## cubic In2MnCdF6 [Fm-3m], using the In2MnZnF6 cell parameters
MACE-MPA-0 (machine-learned potential) results
lowest Γ-point phonon frequency excluding acoustic modes (imaginary reported as negative): -70.93 cm-1

## tetragonal Fr2AgScBr2Cl4 [I4/mmm]
r2SCAN results
lowest Γ-point phonon frequency excluding acoustic modes (imaginary reported as negative): 30.80 cm-1
direction-averaged optical dielectric constant: 3.422
mean long-wavelength refractive index: 1.850
Δn (ne − no): 0.067

## monoclinic Cs2HfCl4Br2 [C2/m], under biaxial strain of +2% in the (100) plane
PBEsol results
lowest Γ-point phonon frequency excluding acoustic modes (imaginary reported as negative): 32.37 cm-1
direction-averaged optical dielectric constant: 3.162
mean long-wavelength refractive index: 1.778

## tetragonal ZnIn2ZrN4 [I-4]
PBEsol0 results
lowest Γ-point phonon frequency excluding acoustic modes (imaginary reported as negative): 137.9 cm-1

## trigonal SrBaNI [P-3m1]
PET-MAD-S 1.6 (machine-learned potential) results
lowest Γ-point phonon frequency excluding acoustic modes (imaginary reported as negative): 35.69 cm-1
average lattice thermal conductivity at 300 K: 1.498 W/(m·K)
basal-plane (⊥ c) lattice thermal conductivity at T = 300 K: 1.718 W/(m·K)
c-axis κ_lat at 300 K: 1.058 W/(m·K)
average κL at 300 K (isotopically pure): 1.499 W/(m·K)

## Ti2WAl3 [Cmmm]
PBEsol results
lowest Γ-point phonon frequency excluding acoustic modes (imaginary reported as negative): 174.5 cm-1
electron-phonon mass enhancement parameter λ: 0.425
electronic mean free path ℓ at 300 K: 5.624 nm

## Nb4InC2O [P-6m2]
SevenNet-l3i5 (machine-learned potential) results
lowest Γ-point phonon frequency excluding acoustic modes (imaginary reported as negative): 49.30 cm-1

## cubic NbFe2In [Fm-3m], under biaxial strain of +2% in the (110) plane
HSE06 results
lowest Γ-point phonon frequency excluding acoustic modes (imaginary reported as negative): 168.6 cm-1